Relaxed structures from a DFT study of the gas-phase protolysis Pt(CH3)2(CO)2 + N2H4 → Pt(NH2NH)(CH3)(CO)2 + CH4

They can include metastable forms and fragments. Learned potentials proposed many of the starting structures.

A free molecule (3 C, 6 H, 2 N, 2 O and 1 Pt atoms, singlet), relaxed in ωB97X-D3(BJ):
14
pbc="F F F"
Pt -0.195 0.514 0.444
C 1.399 1.236 -0.673
H 1.061 1.419 -1.706
H 1.848 2.166 -0.294
H 2.183 0.463 -0.688
C -0.469 2.283 1.057
O -0.613 3.366 1.375
C -1.7 -0.334 1.427
O -2.556 -0.786 2.01
N 0.289 -1.26 -0.27
H 0.89 -1.285 -1.084
N -0.704 -2.278 -0.288
H -0.262 -3.177 -0.119
H -1.171 -2.328 -1.19
